DFT results

- intermetallic Li2HfPd2 (I4/mmm): r2SCAN L* 77, redness (a*) 0.00, CIELAB b* (+ yellow, − blue) 19, CIELAB chroma C* 19
- intermetallic Mg5Ag (Cm): r2SCAN L* 95, redness (a*) 0.00, CIELAB b* (+ yellow, − blue) 0.00, CIELAB chroma C* 0.00
- CaPdAl3 (P21/m): r2SCAN L* 81, redness (a*) -2, CIELAB b* (+ yellow, − blue) 3, CIELAB chroma C* 4
- NaBiSn2S4 (sodium bismuth tin sulfide) (Fmm2): r2SCAN L* 72, redness (a*) 0.00, CIELAB b* (+ yellow, − blue) -3, CIELAB chroma C* 3
- CeCr2Si2C (P4/mmm): r2SCAN L* 73, redness (a*) 2, CIELAB b* (+ yellow, − blue) 1, CIELAB chroma C* 2
- Ba4Cu3Zn (Pmm2): r2SCAN L* 81, redness (a*) -2, CIELAB b* (+ yellow, − blue) 13, CIELAB chroma C* 13
- intermetallic Ca2Ir2Al (C2/c): r2SCAN L* 72, redness (a*) 1, CIELAB b* (+ yellow, − blue) 1, CIELAB chroma C* 1
- intermetallic La2RhSn8 (P4/mmm): r2SCAN L* 85, redness (a*) 0.00, CIELAB b* (+ yellow, − blue) 3, CIELAB chroma C* 3
- intermetallic Ba2PdCu2 (C2/m): r2SCAN L* 72, redness (a*) 3, CIELAB b* (+ yellow, − blue) 1, CIELAB chroma C* 4
- intermetallic Sr2Mg3Pd4 (Cmce): r2SCAN L* 80, redness (a*) 1, CIELAB b* (+ yellow, − blue) 7, CIELAB chroma C* 7
- Zr3Zn4 (I4/mmm): r2SCAN L* 77, redness (a*) -1, CIELAB b* (+ yellow, − blue) 1, CIELAB chroma C* 2
- DyScSb (dysprosium scandium antimonide) (P4/nmm): r2SCAN+rVV10 L* 67, redness (a*) 4, CIELAB b* (+ yellow, − blue) 0.00, CIELAB chroma C* 4